Calculations on the intermediate in the aqueous oxidation of the Zn-S bond of Zn(OH)(H2O)2-SH (a cluster model of ZnS) by H2O2 (3 further explicit waters, etchant at 1 mol/L, multistep oxidation; at this point: with the bond whole and a new group other than water on the metal) with B3LYP-D4/C-PCM yield a distance between the central Zn and the leaving S of 2.276 Å. Calculations on the second reaction intermediate in the oxidation of the Zn–S bond of a Zn(OH)(H2O)2-SH cluster (model of ZnS) by Br2 in water (3 further explicit waters, etchant at 1 mol/L, multistep oxidation; at this point: with the bond whole and no new group other than water on the metal after the oxidant has split) with B3LYP-D4/C-PCM yield a distance between the central Zn and the leaving S of 2.285 Å.